Simulation summary

compound; symmetry; theory; rigidity modulus [GPa]; Young's modulus of elasticity [GPa]; Poisson's ratio; mass density [g/cm^3]; K [GPa]; universal anisotropy
molybdenum nickel platinum nitride Mo₃NiPtN; P2₁3; DFT (r2SCAN); 148; 383; 0.29; 12.1; 305; 0.03